Calculated properties

We ran r2SCAN+rVV10 on monoclinic KTiPSe5 (C2/m) and found that its DOS effective mass m_d* of the conduction band is 3.4 m_0, its electron effective density of states (Nc) at 300 K is 1.6e+20 cm^-3, its energy of the next conduction band above the lowest one is 0.44 eV, its hole effective mass m_p* is 1.8 m_0, its density of states effective mass of holes is 3.1 m_0 and its valence-band effective DOS at 300 K is 1.4e+20 cm^-3.
We ran r2SCAN shifted to the HSE06 gap on monoclinic Ca2La2MgTi3O12 (P21/c) and found that its index of refraction at 589 nm almost perpendicular to the ab-plane is 2.24, its real part of the refractive index for E ∥ b at 589 nm is 2.26 and its 589 nm refractive index along an indicatrix axis inclined at 10° to a is 2.29.